First-principles data

zirconium nitride ZrN (space group Fm3̄m, cubic), V_N–He complex, He coordinated by 3 Zr and 3 N by r2SCAN => nearest He–Zr separation 2.01 angstrom, nearest He–N separation 2.36 angstrom, distance from He to the nearest ideal N lattice site (vacant) 1.21 angstrom